First-principles data

ordered Cd$_{0.25}$Hg$_{0.25}$Zn$_{0.5}$Te in P-42m, No. 111 | Stillinger-Weber (force field) | wavenumber of the lowest-lying optical phonon at the Brillouin zone centre (negative if imaginary) 65.00 cm^-1
wurtzite zinc(II) selenide in P6$_3$mc, No. 186, +1% axial strain along [11-20] at fixed cross-section | r2SCAN | wavenumber of the lowest-lying optical phonon at the Brillouin zone centre (negative if imaginary) 55.00 cm^-1 | average electronic part of the relative permittivity 6.308 | mean long-wavelength refractive index 2.512; vs observed: unstrained ZnSe (F-43m): refractive index = 2.44 (at 2300 nm); unstrained ZnSe (cubic, F-43m): electronic permittivity = 5.9
TlAlCl$_2$F$_4$ in C2/m, No. 12, using the TlGaCl$_2$F$_4$ cell parameters | r2SCAN | wavenumber of the lowest-lying optical phonon at the Brillouin zone centre (negative if imaginary) 86.24 cm^-1 | average electronic part of the relative permittivity 2.948 | mean long-wavelength refractive index 1.717
BaZnGa$_2$Al in I-4m2, No. 119, +1% axial strain in the [001] direction | PET-MAD-S 1.6 (machine-learned potential) | wavenumber of the lowest-lying optical phonon at the Brillouin zone centre (negative if imaginary) 64.57 cm^-1
RbZn2BO3Br2 in R32 | PBEsol | wavenumber of the lowest-lying optical phonon at the Brillouin zone centre (negative if imaginary) 32.94 cm^-1 | average electronic part of the relative permittivity 2.716 | mean long-wavelength refractive index 1.648
As1 Br1 Cd2 in I-42d, No. 122 | PET-OMAD-S (machine-learned potential) | wavenumber of the lowest-lying optical phonon at the Brillouin zone centre (negative if imaginary) 27.01 cm^-1
BeZnPbSiAs$_4$ in I-4, No. 82 | PBEsol | wavenumber of the lowest-lying optical phonon at the Brillouin zone centre (negative if imaginary) 68.43 cm^-1
Tl$_3$Ga$_3$SeS$_2$Te$_3$ in P1, No. 1 | r2SCAN+D3(BJ) | wavenumber of the lowest-lying optical phonon at the Brillouin zone centre (negative if imaginary) 28.78 cm^-1
titanium(II) chloride in R3m, No. 160 | rVV10 | wavenumber of the lowest-lying optical phonon at the Brillouin zone centre (negative if imaginary) 187.7 cm^-1
ordered MgZn$_{0.5}$Cd$_{0.5}$PtO$_4$ in Imm2, No. 44 | r2SCAN | wavenumber of the lowest-lying optical phonon at the Brillouin zone centre (negative if imaginary) 113.8 cm^-1 | average electronic part of the relative permittivity 4.936 | mean long-wavelength refractive index 2.222
Ti$_4$TaCo$_3$ in P4/mmm, No. 123, +1.6% axial strain along [110] at fixed cross-section | r2SCAN | wavenumber of the lowest-lying optical phonon at the Brillouin zone centre (negative if imaginary) 66.17 cm^-1
Co$_2$AlSi$_2$ in P-3m1, No. 164, (10-10) in-plane biaxial strain of +1.5% | PBEsol | wavenumber of the lowest-lying optical phonon at the Brillouin zone centre (negative if imaginary) 202.3 cm^-1
Si$_2$CGe in Fmm2, No. 42, -2.4% axial strain along [001] at fixed cross-section | PBEsol | wavenumber of the lowest-lying optical phonon at the Brillouin zone centre (negative if imaginary) 141.2 cm^-1
ordered Ge$_{0.25}$Si$_{0.75}$ in P-6m2, No. 187 | PBEsol | wavenumber of the lowest-lying optical phonon at the Brillouin zone centre (negative if imaginary) 66.01 cm^-1 | directionally averaged lattice thermal conductivity κ$_L$ at 300 K 60.45 W/(m K) | phonon thermal conductivity perpendicular to the c-axis at 300 K 70.45 W/(m K) | c-axis component of the lattice thermal conductivity tensor at 300 K 40.43 W/(m K) | Tr(κ$_L$)/3 at 300 K with zero isotopic mass variance 67.81 W/(m K); vs observed: Ge0.25Si0.75 (alloy, amorphous): thermal conductivity = 0.76 W/(m K) (298 K, sputtered film, out-of-plane), thermal conductivity = 0.76 W/(m K) (film, differential 3-omega), thermal conductivity = 0.76 W/(m K) (298 K, cross-plane, sputtered film)
Cs2CoS2F in P-3m1 | SOGGA11 | wavenumber of the lowest-lying optical phonon at the Brillouin zone centre (negative if imaginary) 31.16 cm^-1
sudovikovite (platinum(IV) selenide), applied [11-20]–[0001] shear of +1.5% | optB88-vdW | wavenumber of the lowest-lying optical phonon at the Brillouin zone centre (negative if imaginary) 161.1 cm^-1